Simulation summary

Calculations on the (110) surface of La2Ni (space group C2/m) (film 10.5 angstroms in thickness) with PET-OMat-S (machine-learned potential) yield a surface energy of 0.68 J/m².

With HSE06, we obtain for the (10-10) surface of dinickel silicide (Ni2Si) (space group P-62m) (film 16.6 angstroms in thickness) (remark: doubtful: it includes the strain energy of another functional's geometry) a surface energy of 2.29 J/m².

Calculations on the (110) surface of IrCoPtAl (space group P4mm) (film 7.8 angstroms in thickness) with SCAN+rVV10 (remark: doubtful: it includes the strain energy of another functional's geometry) yield a surface energy of 2.42 J/m².

Calculations on the (010) surface of FeCo6Ga3 (space group P21/m) (8.0 Å film) with r²SCAN yield a surface energy of 1.91 J/m².

With HSEsol, we obtain for the (110) surface of Sc5Ag4In (space group P4/mmm) (film 7.2 angstroms in thickness) (remark: doubtful: it includes the strain energy of another functional's geometry) a surface energy of 1.34 J/m².

Calculations on the (100) surface of Pt2Cu13 (space group P-1) (film 10.6 angstroms in thickness) with PBEsol yield a surface energy of 1.94 J/m².

With PET-MAD-S 1.6 (machine-learned potential), we obtain for the (111) surface of UIr3 (space group Pm-3m) (9.2 Å film) a surface energy of 1.98 J/m².

With r²SCAN+rVV10, we obtain for the (110) surface of ZrNiGe half-Heusler (film 4.1 angstroms in thickness) a surface energy of 2.31 J/m².

With MS1, we obtain for the (010) surface of Ga2Al3P4As (space group Imm2) (film 5.8 angstroms in thickness) (remark: doubtful: the cell isn't fully relaxed) a surface energy of 0.97 J/m².

Calculations on the (110) surface of Hf2NbCN2 (space group I4mm) (film 11.2 angstroms in thickness) with r²SCAN yield a surface energy of 1.60 J/m².

With r²SCAN+rVV10, we obtain for the (110) surface of BaO6Br2 (space group C2/c) (film 12.3 angstroms in thickness) a surface energy of 0.42 J/m².

Calculations on the (110) surface of AuAgIn (space group I4mm) (10.1 Å film) with HSE06 (remark: doubtful: it includes the strain energy of another functional's geometry) yield a surface energy of 0.44 J/m².

With MACE-MPA-0 (machine-learned potential), we obtain for the (001) surface of Sr2Sn (space group Pnma) (film 10.0 angstroms in thickness) a surface energy of 0.44 J/m².

With PET-OMat-S (machine-learned potential), we obtain for the (110) surface of PtCuAl (space group F-43m) (film 4.1 angstroms in thickness) a surface energy of 1.16 J/m².

Calculations on the (100) surface of Nb5W2 (space group I4/mmm) (film 4.8 angstroms in thickness) with optPBE-vdW (remark: doubtful: it includes the strain energy of another functional's geometry) yield a surface energy of 2.86 J/m².

With PBEsol, we obtain for the (110) surface of Sc3Te2Se2 (space group C2/m) (film 7.4 angstroms in thickness) a surface energy of 0.71 J/m².